Simulation summary

Mg₂ZnF₆ (space group No. 150)
functional: r2SCAN
computed least direct gap: 6.33 eV